Simulation summary

FeB-type zirconium monogermanide by DFT (r2SCAN) → λ⟨ω²⟩ (r2SCAN, with any SOC correction) 60 meV², logarithmically averaged phonon energy ħω_log 18.8 meV
magnesium indate (P4122, no. 91), temperature: 900, bands: hse06, carriers: electrons, doping: 19 by perturbation theory (r2SCAN) → optical dielectric constant (AMSET input) 4.0
CuHg2AlS4 (copper mercury aluminum sulfide) (I-4, no. 82), temperature: 300, mass of: Hg, mass: 65.4 by Boltzmann equation in r2SCAN, with Hg's mass set to 65.4 → coherence fraction κ_C/(κ_P + κ_C) at room temperature from r2SCAN BTE calculations with one element's mass modified 11.01 %, four-phonon scattering fraction for heat-carrying modes at room temperature from the Boltzmann transport equation with r2SCAN and an altered atomic mass for one element 37.8 %, mean free path above which phonons carry half of the heat at room temperature (Boltzmann transport equation, r²SCAN, altered mass for one element) 51.0 nm, κ_ph,a (300 K, r2SCAN BTE, modified mass for one atomic species) 1.44 W/(m·K), r2SCAN lattice thermal conductivity κ_lat in the b direction at room temperature from the Boltzmann transport equation with one element's mass altered 1.44 W/(m·K), r²SCAN Boltzmann transport lattice thermal conductivity κ_lat along c at room temperature with an artificial mass for one element 1.71 W/(m·K)
La4Sn2I3 (lanthanum tin iodide) (P-3m1, no. 164) by vdW-DF-cx → ΔE_f -1.12 eV/atom
ordered Hf0.2Zr0.8N (I4/m, no. 87) by r2SCAN, intrinsic part, bands filled at 300 K → SHC for spin along the spin-current direction (r2SCAN) 38 ħ/e S/cm, spin Hall conductivity (r2SCAN) -104 ħ/e S/cm
Li3Mn2Cl8 (lithium manganese chloride) (P2/c, no. 13) by r2SCAN+U+rVV10 (remark: the magnetic order is undecided) → magnetization M 0.00 μB/atom
HfVB4 (P6/mmm) by PBEsol with the coupling to phonons → linear specific heat coefficient 5.70 mJ/(mol K²)
Cd3MnTe4 (cadmium manganese telluride) (Pmm2, no. 25) by DFT (r2SCAN) → largest atomic magnetic moment 4.40 μB, net magnetization 0.00 T, energy advantage of parallel spin alignment over the best alternative arrangement -25 meV per magnetic atom
CaFe2O4-type monocalcium gallate, gap: HSE06, wavelength: 589, thickness: 500 by an independent-particle absorption spectrum (r2SCAN, shifted to HSE06's gap) → calculated energy of the absorption threshold above the fundamental gap 0.17 eV, RI at 589 nm 1.93, 589 nm birefringence 0.026; vs lab value: CaGa2O4 (phase not stated): refractive index 1.751 (at 589 nm, least principal value)
MnZrO3 (manganese zirconium oxide) (R3c, no. 161), temperature: 300 by Boltzmann equation in the hybrid HSE06 → average phonon linewidth as a percentage of frequency at room temperature from a BTE calculation at the HSE06 level 2.70 %, off-diagonal fraction κ_OD/κ_L at room temperature from phonon Boltzmann transport at the HSE06 level 7.00 %
Bi2MgSnO6 (bismuth magnesium tin oxide) (R3, no. 146) by r2SCANh → ΔE_f -1.76 eV/atom
LuMoO4 (lutetium molybdenum oxide) (C2/c, no. 15) by r2SCAN with independent particles and HSE06's gap, at long wavelengths → long-wavelength birefringence in the independent-particle approximation 0.153, independent-particle refractive index in the long-wavelength limit 2.25
Ti3CN2 (Immm, no. 71) by DFT (r2SCAN) → 300 K resistivity of 8-nm-wide square nanowires from r2SCAN, corrected for spin-orbit interaction where applicable 18.9 micro-ohm cm, electron transport relaxation time τ_tr at room temperature (Drude model, r2SCAN, incl. any SOC correction) 8.1 fs, phonon-limited resistivity at 77 K from the Ziman formula (r2SCAN, including any spin-orbit correction) 0.80 micro-ohm cm, r2SCAN plasma energy including any spin-orbit correction 6.28 eV, relative increase in electron-phonon resistivity with temperature at room temperature in r²SCAN (spin-orbit correction included, if any) 0.479 % per K, resistivity anisotropy ρ_max/ρ_min (r2SCAN, with any spin-orbit correction) 1.39
Bi12AlO20 (bismuth aluminum oxide) (I23, no. 197), (111) slab by r2SCAN+rVV10 → specific surface energy 0.64 J/m²
ZnSnSbP (Cc, no. 9) by Meep, on r2SCAN+rVV10 with the gap of HSE06 → wire-grid polarisation extinction ratio for 193 nm light 16.6 dB, transmission of the wire grid at 193 nm 32 %
Ca2PbSi3O9 (P-1, no. 2), temperature: 300 by Boltzmann equation in PBEsol → directionally averaged lattice thermal conductivity κ_l at room temperature from the phonon BTE with PBEsol force constants 1.74 W/(m·K), phonon thermal conductivity κ_ph in the direction where it is lowest, from the Boltzmann equation with the PBEsol functional at room temperature 1.46 W/(m·K), ratio of κ_ph in the most conductive direction to that in the least conductive (300 K, Boltzmann equation, PBEsol) 1.50, mean relative phonon linewidth at room temperature (BTE, PBEsol) 2.72 %, relative contribution of phonon coherences to the lattice thermal conductivity at room temperature (BTE, PBEsol) 23.43 %
Hf3C2O (Immm, no. 71), (103) slab by DFT (r2SCAN) → specific surface energy 1.83 J/m²
Zr-Ag-In compound Zr4AgIn3 (I4/mmm, no. 139) by r2SCAN, with independent particles → film k at 365 nm 2.43, thin-film refractive index (n) at λ = 365 nm 2.58
LiNbN2 (lithium niobium nitride) (Pnma, no. 62) by DFT (r2SCAN) → high-frequency dielectric constant ε_∞ (r2SCAN) 8.25
Hg4GeS6 (Cc) by hybrid DFT (HSE06) → calculated bandgap 1.15 eV
Hf-Ir compound Hf3Ir (I-42m, no. 121), (110) slab by DFT (r2SCAN) → specific surface energy 1.84 J/m²
molybdenite (moly disulfide) (P63/mmc, no. 194) by r2SCAN+rVV10 → magnetization M 0.00 μB/atom
Ho-Mg-Sn compound HoMgSn (I4/mmm, no. 139) by r2SCAN, from the optical spectrum → ħω_p (Drude) 3.20 eV
Ti6N5 (titanium nitride) (C2/m, no. 12), (131) slab by DFT (r2SCAN) → workfunction 2.88 eV